First-principles data

compound; space group; case; functional; result; experimental value
CaGeTe₂; Pm, no. 6; -; PBEsol0; "theoretical largest spacing between adjacent energy levels near the Fermi level 1.875 eV; theoretical energy gap between occupied and unoccupied states 1.875 eV"; -
KAs₄O₆Br; P6/mmm, no. 191; -; HISS; "theoretical largest spacing between adjacent energy levels near the Fermi level 4.815 eV; theoretical energy gap between occupied and unoccupied states 4.815 eV"; -
BaMgS₂O₈; R-3, no. 148; neutral S-site vacancy (VS), 48-atom simulation cell; r²SCAN; "theoretical largest spacing between adjacent energy levels near the Fermi level 3.167 eV; theoretical energy gap between occupied and unoccupied states 2.257 eV"; -
H₄MnPO₅F; P-1, no. 2; neutral O-site vacancy (VO) (site 2 of 5), 24-atom simulation cell; rVV10; "theoretical largest spacing between adjacent energy levels near the Fermi level 1.828 eV; theoretical energy gap between occupied and unoccupied states 1.828 eV"; -
chalcopyrite AgGaS2; I-42d; N substituting for S, 1 in 16; GGA-PBEsol; "theoretical largest spacing between adjacent energy levels near the Fermi level 0.963 eV; theoretical energy gap between occupied and unoccupied states 0.000 eV"; undoped AgGaS2 (chalcopyrite, I-42d): band gap = 2.55 eV
Rb₂MnCl₄; I4/mmm, no. 139; substitutional Br on the Cl site (BrCl) (next to 1 Mn), 1 of 16 replaced; RS-DDH; "theoretical largest spacing between adjacent energy levels near the Fermi level 6.497 eV; theoretical energy gap between occupied and unoccupied states 6.497 eV; total spin moment ms of the cell 0.000 μB; largest on-site spin moment 4.609 μB"; -
CdZn6S7; R3m; Bi substituting for Zn (site 2 of 6), 1 in 18; GGA-PBEsol; "theoretical largest spacing between adjacent energy levels near the Fermi level 1.198 eV; theoretical energy gap between occupied and unoccupied states 0.249 eV"; -
YSc₃Al₄N₈; Cm, no. 8; -; evGW0@PBEsol; "theoretical largest spacing between adjacent energy levels near the Fermi level 2.158 eV; theoretical energy gap between occupied and unoccupied states 2.158 eV"; -
Sc₂CdSnO₆; R3, no. 146; neutral Sc-site vacancy (VSc) (site 1 of 2), 40-atom simulation cell; HSE; "theoretical largest spacing between adjacent energy levels near the Fermi level 1.904 eV; theoretical energy gap between occupied and unoccupied states 1.730 eV; total spin moment ms of the cell 3 μB; largest on-site spin moment 0.710 μB"; -
MgFe₂O₄; P2/m, no. 10; substitutional Ti on the Fe site (TiFe), 1 of 8 replaced; r²SCAN; "theoretical largest spacing between adjacent energy levels near the Fermi level 1.415 eV; theoretical energy gap between occupied and unoccupied states 0.201 eV"; -
Sb6STe8; -; neutral Te vacancy (site 2 of 3) in a sheet, 30-atom cell; r²SCAN+D3(BJ); "theoretical largest spacing between adjacent energy levels near the Fermi level 0.852 eV; theoretical energy gap between occupied and unoccupied states 0.852 eV"; -
LiTl₂GaF₆; P-3m1, no. 164; neutral Ga antisite on the Tl site (GaTl), 30-atom simulation cell; HSE; "theoretical largest spacing between adjacent energy levels near the Fermi level 4.970 eV; theoretical energy gap between occupied and unoccupied states 4.970 eV"; -